{"formula": "Ge(100)-2×1 with both atoms of every dimer capped by a single H", "case": "reaction Ge-H* + MgCp2 → Ge-Mg(C5H5)* + CpH (ligand exchange on a hydrogen-ended surface), lateral cell area of 1.28 nm²", "xc": "r²SCAN+rVV10", "remark": "not checked against measurements", "activation barrier relative to the adsorbed state [eV]": 1.04, "ΔE_TS with reactants at infinite separation as reference [eV]": 0.55, "E_a,rev (from adsorbed products) [eV]": 0.62, "overall barrier height, largest energy difference between any state and a later, higher one, counting desorption [eV]": 1.04}
{"formula": "a-SiO2 slab carrying 1.4 free OH per nm² of surface", "case": "etch step (*O)SiF3 + HF(g) + HF(g) → *OH + HF(g) + SiF4(g) (HF breaking the last Si-O back bond, with a second HF as the proton's relay; once the site has reacted with 2 HF), reacting Si initially has nearest neighbors F at 1.56, 1.57 and 1.58 Å and O at 1.59 Å and loses its bond to the one at 1.59 Å, 1.45 nm² cell", "xc": "RPBE//r²SCAN+rVV10", "remark": "r2SCAN+rVV10 missed its lab check on barriers; a lower path may exist; one patch of a glass that a learned potential made; one site of one small amorphous model; the barrier may be largely the molecule's release from another site; the surface is metastable, as it has a lower form", "activation barrier relative to the adsorbed reactants [eV]": 1.37, "saddle-point energy relative to the separated-reactant asymptote [eV]": 0.89, "E_a,rev (from adsorbed products) [eV]": 1.29}